DFT results

| Compound | Space group | Theory | Remark | Formation energy referenced to the Cm phases of In₄SSeTe₄ and Bi₄SSeTe₄ [meV/atom] |
|---|---|---|---|---|
| monoclinic In₃BiSSeTe₄ | No. 8 | OFR2 | doubtful: it includes the strain energy of another functional's geometry | -0.654 |
| In2Bi2SSeTe4 | Cm | PET-MAD-S 1.6 (machine-learned potential) | doubtful: it includes the strain energy of another functional's geometry | 11.56 |